According to HSE06 hybrid DFT, the H_i-N_O complex in sinoite (disilicon dinitride oxide) (ground-state configuration in each charge state) (remark: the supercell may bias an open shell's anisotropy; a charge isn't stable at this strain; not checked against measurements) has a thermodynamic transition level ε(+1/0) relative to the valence band maximum under +2% biaxial strain in the (001) plane of -0.045 eV and a (+1/0) charge transition level above the VBM at +1% strain under uniaxial stress along [100] of -0.034 eV.